| compound | symmetry | theory | remark | magnetic moment [μB/atom] |
|---|---|---|---|---|
| orthorhombic CdTlLiO<sub>3</sub> | #31 | r2SCAN | - | 0.0 |
| tetragonal InLi<sub>3</sub> | #123 | r2SCAN | - | 0.1 |
| low-cristobalite AlPO4 | C2221 | r2SCAN | - | 0.0 |
| tetragonal Sr<sub>2</sub>Rb<sub>4</sub>Sb<sub>2</sub>O | #139 | r²SCAN+rVV10 | - | 0.0 |
| rhombohedral ScKS<sub>2</sub> | #166 | r2SCAN | - | 0.0 |
| AlSeCl | P21/c | r²SCAN+rVV10 | - | 0.0 |
| monoclinic ordered Na<sub>0.5</sub>Li<sub>0.5</sub>VO<sub>3</sub> | #15 | r2SCAN | - | 0.0 |
| rhombohedral CuLaO<sub>3</sub> | #167 | PBEsol | - | 0.0 |
| Li8B18O | C2/m | r2SCAN | - | 0.0 |
| cubic Cs<sub>3</sub>SbTe<sub>4</sub> | #217 | r²SCAN+rVV10 | - | 0.0 |
| rhombohedral CdLaAsI<sub>2</sub> | #160 | r²SCAN+rVV10 | - | 0.0 |
| Zn2ScGaO5 | R3m | HSE06 | - | 0.0 |
| orthorhombic LaPbKSe<sub>3</sub> | #63 | r2SCAN | - | 0.0 |
| monoclinic Ga<sub>2</sub>HTe<sub>2</sub>Cl | #8 | rev-vdW-DF2 | - | 0.0 |
| cubic Hg<sub>2</sub>DyPm | #225 | r2SCAN | 4f moments left out | 0.0 |
| tetragonal Rh<sub>2</sub>Ru<sub>2</sub>Lu<sub>5</sub>La | #99 | r2SCAN | the magnetic order is undecided | 0.0 |